Simulation summary

| Compound | Case | Method | Remark | Molecular ΔE_ads (negative for binding) [eV] |
|---|---|---|---|---|
| amorphous SiO2 with 4.1 OH/nm² | tricarbonyl(trimethylenemethane)ruthenium adsorbed on a full inhibitor layer of benzotriazole (bound by benzotriazole + OH* → C6H4N3* + H2O; 2.1 per nm²), less one molecule per cell,, cell footprint 1.45 nm² | optB88-vdW//r2SCAN+rVV10 | not checked against measurements; one patch of a glass that a learned potential made; the reference layer relaxed to a lower form; the slab has a lower form | -0.95 |
| clean (110) facet of W | isopropanol adsorbed, cell footprint 1.13 nm² | r2SCAN+rVV10 | - | -1.22 |